DFT results

compound & space group & method & density of states within about 0.4 eV of the Fermi level [states/eV per atom] \\
\hline
ScTiH$_4$ & No. 166 & TPSS & 0.294 \\